S3Sb4Se3 (space group Pm) | SCAN (remark: doubtful: it includes the strain energy of another functional's geometry) | formation energy -0.25 eV per atom
O4TiW (space group I-4m2) | PBE | formation energy -2.38 eV per atom
Ag3CaLi2 (space group P-3m1) | PET-OMat-S (machine-learned potential) | formation energy -0.24 eV per atom
Cu3Sn (space group P63/mmc) | SevenNet-0 (machine-learned potential) | formation energy -0.01 eV per atom [lab value: Cu3Sn (phase not stated): formation enthalpy = -8 kcal/mol, or -0.087 eV/atom (298 K)]
Cs2PbGeI6 (space group Pmc21) | revPBE (remark: doubtful: it includes the strain energy of another functional's geometry) | formation energy -0.88 eV per atom
InO3V (space group R3c) | PBEsol | formation energy -1.93 eV per atom
C3NbTa2 (space group C2/m) | PBEsol | formation energy -0.67 eV per atom
O8Pb2SiSn (space group P2) | LAK (remark: doubtful: it includes the strain energy of another functional's geometry) | formation energy -1.67 eV per atom